| formula | symmetry | theory | electron effective mass [m_0] |
|---|---|---|---|
| difluorochloronium tetrafluoroborate | P21/c, no. 14 | r2SCAN+rVV10 | 9.30 |
| KSrCrBr6 | P-31c, no. 163 | r2SCAN+U+rVV10 | 20.00 |
| Sr2AcAlO5 | I4/mcm, no. 140 | r²SCAN | 1.20 |
| Li2SmSbSe4 | P2/m, no. 10 | r²SCAN | 0.34 |
| RbCr2PaO8 | C2/m, no. 12 | r²SCAN | 2.50 |
| C8H14CaN4O8S2 | P-1 | r2SCAN+rVV10 | 5.60 |
| MgNbIrZn | F-43m, no. 216 | r²SCAN | 0.49 |
| Cs2CaMgAs2 | Ibam | r2SCAN+rVV10 | 0.55 |
| Ca2NbN3 | Cmce, no. 64 | r²SCAN | 0.61 |
| Sr6S5 | C2/m, no. 12 | r2SCAN+rVV10 | 0.57 |
| La3AmZr4O14 | R-3m | r²SCAN | 22.00 |
| C2H7MnO8P | P21/c, no. 14 | r2SCAN+U+rVV10 | 13.00 |
| Cs2ZnTe2 | Ibam | r2SCAN+rVV10 | 0.92 |
| Pb4As2S6ICl | Pmn21, no. 31 | r2SCAN+rVV10 | 0.97 |
| Ba3CaPa2N6 | C2/m, no. 12 | r²SCAN | 0.48 |
| LaTa2O5N | P21 | r²SCAN | 1.20 |
| KNa(BH4)2 | R-3m | r²SCAN | 0.75 |
| Tl3V2Cl7 | Cmmm, no. 65 | r2SCAN+U+rVV10 | 0.67 |
| CdZnCo2F8 | Cmmm, no. 65 | r2SCAN+U | 0.50 |
| SrNiPaS3 | Cmcm, no. 63 | r²SCAN | 2.30 |
| Rb3OI | P63/mmc, no. 194 | r2SCAN+rVV10 | 0.35 |
| Hg3OCl4 | P213, no. 198 | r²SCAN | 0.35 |
| RbAgCu2I4 | I222, no. 23 | r2SCAN+rVV10 | 0.42 |
| Li2TlAlTe4 | I-4 | r2SCAN+rVV10 | 0.50 |
| Cs4BrCl3 | Pm-3m, no. 221 | r2SCAN+rVV10 | 0.41 |
| BaSn2O3 | C2/m, no. 12 | r2SCAN+rVV10 | 0.67 |
| Ca4Se3S | P2/c, no. 13 | r2SCAN+rVV10 | 0.41 |
| Rb2NpCl4F2 | C2/m, no. 12 | r2SCAN+rVV10 | 12.00 |
| TiNb3S6 | P6322, no. 182 | HSE | 0.89 |
| RbInH2 | Cmcm, no. 63 | r²SCAN | 0.14 |
| potassium fluorochromate | P1, no. 1 | r²SCAN | 7.80 |
| K3Sn(HF2)F6 | C2/c, no. 15 | r²SCAN | 0.82 |